WRhNi$_2$ [I4/mmm], -1% (100) biaxial strain by DFT-PBEsol → mean Fermi speed 3.262 10⁵ m/s, E$_{strained}$ − E$_{unstrained}$ 2.581 meV per atom, mean in-plane stress σ$_∥$ (positive = tensile) -3.438 GPa